Calculations on a loss peak (mostly the C-H stretch of CH3 bonded to Mo and Si; the higher in wavenumber of 2 such) in the infrared difference spectrum (after less before, reacting groups only, field normal to the surface, 20 cm-1 line width) of the step F* + SiMe3* → SiMe3F (earlier: SiMe3F dissociates at its bond to F) on bare Mo(110) (1.1 nm² cell) with r2SCAN+rVV10 (remark: such values missed their lab check in r2SCAN+rVV10; the product may have lower forms) yield a harmonic wavenumber of 3028 cm-1.
Calculations on the band of the rock of CH3 bonded to N (mixed with the antisymmetric N-C stretch of CH3 bonded to N; the 4th highest in wavenumber of 4 such; one mode per cell) at the reacting site after the step N-H* + SiMe2(NMe2)2 → N-SiMe2(NMe2)* + HNMe2 on β-Si3N4(0001) with 6.0 NH2 and 6.0 NH per nm² (1.5 nm² cell) with r2SCAN+rVV10 (remark: such values missed their lab check in r2SCAN+rVV10; the product may have lower forms) yield a harmonic wavenumber of 1078 cm-1 and a harmonic wavenumber with D in place of H of 835 cm-1.
Calculations on the band of the antisymmetric Hf-Cl stretch of Cl bonded to Hf (mixed with the torsion of OH bonded to Si; one mode per cell) at the reacting site before the step O-HfCl3* + H → O-HfCl2* + HCl (earlier: HfCl4 binds at O-H and loses Cl as HCl) on (101)-oriented alpha-cristobalite SiO$_{2}$ with 4.9 Q3 Si-OH surface sites per nm² (in-plane cell area of 1.6 nm²) with GGA-PBEsol (remark: such values missed their lab check in r2SCAN+rVV10; less sure, as it couples to atoms that were held) yield a harmonic wavenumber of 368 cm-1.
Calculations on a pair made of hydrogen at an interstitial site and an oxygen self-interstitial in hexagonal lanthanum oxide (charge -1, at a 6-fold site of O, C2h symmetry, local vibrational mode: the 2nd highest of 5, an asymmetric O-H-O stretch) with PBEsol at r2SCAN's lattice (remark: the structure may be metastable in r2SCAN) yield a harmonic wavenumber (70-site cell, one k-point) of 1326 cm-1.
Calculations on the band of the Hf-O stretch of O bonded to Hf and three Zr (mixed with the Zr-O stretch of O bonded to Hf and three Zr; Zr-O stretch of O bonded to Hf and Zr; one mode per cell) at the reacting site before the step O-H* + O-HfCl3* → (O)2HfCl2* + HCl (earlier: HfCl4 binds at O-H and loses Cl as HCl) on hydroxylated monoclinic ZrO2(-111), with 4.5 bridging OH per nm² (1.3 nm² cell) with r2SCAN+rVV10 (remark: such values missed their lab check in r2SCAN+rVV10; less sure, as it couples to atoms that were held) yield a harmonic wavenumber of 530 cm-1 and a harmonic wavenumber with D in place of H of 533 cm-1.
With rev-vdW-DF2, we obtain for the band of the O-H stretch of OH bonded to Ga and In (one mode per cell) at the reacting site before the step O-H* + Si(OEt)4 → O-Si(OEt)3* + EtOH on a-InGaZnO$_{4}$ surface at a coverage of 6.9 OH/nm² (in-plane cell area of 1.2 nm²) (remark: such values missed their lab check in r2SCAN+rVV10; one small patch, and a learned potential made the glass) a harmonic wavenumber of 3644 cm-1.
Calculations on the band of the bend of OH bonded to two Hf (the highest in wavenumber of 4 such; one mode per cell) at the reacting site after the step O-H* + Si(nPr)Cl3 → O-Si(nPr)Cl2* + HCl on hydroxylated ($\bar{1}$11) face of monoclinic-phase HfO$_{2}$ with singly coordinated OH at 2.3 nm⁻² and bridging OH at 2.3 nm⁻² (in-plane cell area of 1.3 nm²) with r2SCAN+rVV10 (remark: such values missed their lab check in r2SCAN+rVV10; the product may have lower forms) yield a harmonic wavenumber of 1034 cm-1 and a harmonic wavenumber with D in place of H of 756 cm-1.
Calculations on the band of the bend of SiH bonded to three Si (2 modes per cell) beside the reacting site before the step SiH2Cl2(g) → SiH2Cl* + Cl* (at two neighbouring top atoms (bare Si and bare Si)) on Si(111) slab with H atoms on the remaining surface sites (in-plane cell area of 1.2 nm²) with rev-vdW-DF2 yield a harmonic wavenumber (intensity-weighted mean) of 603 cm-1.